Computed values

PBEsol on r²SCAN+rVV10 geometries gives a free-standing (110) film of 6 cation layers cut from tetragonal (P42/nmc) ZrO2 (indexed on a 3.6 × 3.6 × 5.2 Å cell, with 2 HF taken up on each face per 26 Å² cell) (remark: not checked against measurements; sensitive to the arrangement of H) an absolute vacuum-level difference between the two surfaces of 0.00 eV.
LDA on r²SCAN+rVV10 geometries predicts that an unsupported 6-cation-layer HfO2 (100) slab cleaved from the monoclinic P21/c phase (27 Å² surface cell, 1 HF added to each of the top and bottom faces) (remark: not checked against measurements; sensitive to the arrangement of H) has an absolute vacuum-level difference between the two surfaces of 0.00 eV.